First-principles data

At the r²SCAN-D4//ωB97X-D3(BJ) level, the RC for the gas-phase protolysis Nb(N(CH3)2)5 + N2H4 → Nb(N(CH3)2)4(NH2NH) + HN(CH3)2 (singlet) (remark: not checked against measurements) shows a ΔH(298 K) relative to separated reactants of -43.5 kJ/mol.
According to ωB97M-V//ωB97X-D3(BJ), the reactant complex of the gas-phase ligand exchange Ti(N(CH3)2)3Cp + AlCl3 → Ti(N(CH3)2)3Cl + AlCpCl2 (singlet) (remark: not checked against measurements) has a ΔH(298 K) relative to separated reactants of -181.8 kJ/mol.
According to ωB97M-V//ωB97X-D3(BJ), the reactant complex of the gas-phase ligand exchange ScHBr2 + SiH4 → ScH2Br + SiH3Br (singlet) (remark: not checked against measurements) has a ΔH(298 K) relative to separated reactants of -35.3 kJ/mol.
According to r²SCAN-D4//ωB97X-D3(BJ), the product complex of the gas-phase protolysis Ru(acac)2(CO)2 + HCl → Ru(acac)Cl(CO)2 + Hacac (singlet; Hacac: acetylacetone (enol), acac: acetylacetonate) (remark: not checked against measurements) has a ΔH(298 K) relative to separated reactants of -40.4 kJ/mol.
At the ωB97M-V//ωB97X-D3(BJ) level, the reactant complex of the gas-phase oxidative addition Ru(dmbd)(CO)2 + HBr → RuH(dmbd)Br(CO)2 (singlet; dmbd: 2,3-dimethylbutadiene) (remark: not checked against measurements) shows a ΔH(298 K) relative to separated reactants of -52.6 kJ/mol.
According to PBE0-D3(BJ)//ωB97X-D3(BJ), the post-reaction complex of the ligand exchange InCl3 + SiH2I2 → InCl2I + SiH2ClI in the gas phase (singlet) (remark: not checked against measurements) has a ΔH(298 K) relative to separated reactants of -80.6 kJ/mol.
At the ωB97M-V//ωB97X-D3(BJ) level, the post-reaction complex of the ligand exchange Hf(CH3O)4 + SiH2Cl2 → Hf(CH3O)3Cl + SiH2ClOCH3 in the gas phase (singlet) (remark: not checked against measurements) shows a ΔH(298 K) relative to separated reactants of -132.6 kJ/mol.
At the r²SCAN-D4//ωB97X-D3(BJ) level, the entrance-channel complex of the gas-phase In(CH3)3 + PH3 → In(CH3)2(PH2) + CH4 protolysis (singlet) (remark: not checked against measurements) shows a ΔH(298 K) relative to separated reactants of -30.6 kJ/mol.
At the PBE0-D3(BJ)//ωB97X-D3(BJ) level, the pre-reaction complex of the gas-phase insertion Ta(CH3)3Cl2 + GeH2 → Ta(GeH2CH3)(CH3)2Cl2 (singlet) (remark: not checked against measurements) shows a ΔH(298 K) relative to separated reactants of -101.3 kJ/mol.
According to r²SCAN-D4//ωB97X-D3(BJ), the pre-reaction adduct of Ir(Me-amd)(CO) and SiH2Cl2 on the gas-phase oxidative-addition path to IrH(Me-amd)(SiHCl2)(CO) (singlet; Me-amd: N,N'-dimethylacetamidinate) (remark: not checked against measurements) has a ΔH(298 K) relative to separated reactants of -25.2 kJ/mol.
At the PW6B95-D3(BJ)//ωB97X-D3(BJ) level, the entrance-channel complex of the gas-phase Al(OH)2Cl + H2O → Al(OH)3 + HCl protolysis (singlet) (remark: not checked against measurements) shows a ΔH(298 K) relative to separated reactants of -95.7 kJ/mol.
According to PW6B95-D3(BJ)//ωB97X-D3(BJ), the product-side complex in the gas-phase protolytic ligand exchange TiH2Cl2 + H2 → TiH3Cl + HCl (singlet) (remark: not checked against measurements) has a ΔH(298 K) relative to separated reactants of 173.5 kJ/mol.
At the ωB97M-V//ωB97X-D3(BJ) level, the reactant complex of the gas-phase protolysis Pt(CH3)2Cp(OH) + H2O → Pt(CH3)Cp(OH)2 + CH4 (singlet) (remark: not checked against measurements) shows a ΔH(298 K) relative to separated reactants of -45.6 kJ/mol.
According to ωB97M-V//ωB97X-D3(BJ), the entrance-channel complex of the gas-phase WO(OH)Cl3 + H2O → WO(OH)2Cl2 + HCl protolysis (singlet) (remark: not checked against measurements) has a ΔH(298 K) relative to separated reactants of -69.8 kJ/mol.
At the ωB97M-V//ωB97X-D3(BJ) level, the product-side complex in the gas-phase protolytic ligand exchange TiHCl3 + H2 → TiH2Cl2 + HCl (singlet) (remark: not checked against measurements) shows a ΔH(298 K) relative to separated reactants of 146.8 kJ/mol.
According to r²SCAN-D4//ωB97X-D3(BJ), the product complex of the gas-phase ligand exchange WOF4 + Al(C2H5)3 → WO(C2H5)F3 + Al(C2H5)2F (singlet) (remark: not checked against measurements) has a ΔH(298 K) relative to separated reactants of -175.4 kJ/mol.
According to PBE0-D3(BJ)//ωB97X-D3(BJ), the product complex of the gas-phase protolysis Ir(cod)Cp + HI → Ir(cod)I + CpH (singlet; cod: 1,5-cyclooctadiene) (remark: not checked against measurements) has a ΔH(298 K) relative to separated reactants of -55.1 kJ/mol.
At the ωB97M-V//ωB97X-D3(BJ) level, the post-reaction complex of the ligand exchange NbHF4 + AlH3 → NbH2F3 + AlH2F in the gas phase (singlet) (remark: not checked against measurements) shows a ΔH(298 K) relative to separated reactants of -168.2 kJ/mol.
According to PBE0-D3(BJ)//ωB97X-D3(BJ), an intermediate of the gas-phase ligand exchange Nb(N(CH3)2)5 + AlH(CH3)2 → NbH(N(CH3)2)4 + Al(N(CH3)2)(CH3)2 (singlet, with both the old and the new bonds) (remark: not checked against measurements) has a ΔH(298 K) relative to separated reactants of -146.7 kJ/mol.
According to PW6B95-D3(BJ)//ωB97X-D3(BJ), the entrance-channel complex of the gas-phase Ta(CH3)3Cl2 + CH3CH2OH → Ta(CH3CH2O)(CH3)3Cl + HCl protolysis (singlet) (remark: not checked against measurements) has a ΔH(298 K) relative to separated reactants of -31.0 kJ/mol.
According to PW6B95-D3(BJ)//ωB97X-D3(BJ), a reaction intermediate of MoI4 + Zn(C2H5)2 → Mo(C2H5)I3 + Zn(C2H5)I (ligand exchange, gas phase) (triplet, with both the old and the new bonds, off the path) (remark: not checked against measurements) has a ΔH(298 K) relative to separated reactants of -43.6 kJ/mol.
According to ωB97M-V//ωB97X-D3(BJ), the pre-reaction complex of the gas-phase ligand exchange Sn(CH3)2Cl2 + Al(CH3)3 → Sn(CH3)3Cl + Al(CH3)2Cl (singlet) (remark: not checked against measurements) has a ΔH(298 K) relative to separated reactants of -44.8 kJ/mol.
At the ωB97M-V//ωB97X-D3(BJ) level, the entrance-channel complex of the gas-phase In(CH3O)2Cl + CH3OH → In(CH3O)3 + HCl protolysis (singlet) (remark: not checked against measurements) shows a ΔH(298 K) relative to separated reactants of -84.0 kJ/mol.
At the ωB97M-V//ωB97X-D3(BJ) level, the initial complex formed by CuI and SiHCl3 en route to Cu(SiCl3) and HI via gas-phase silylation (singlet) (remark: not checked against measurements) shows a ΔH(298 K) relative to separated reactants of -65.8 kJ/mol.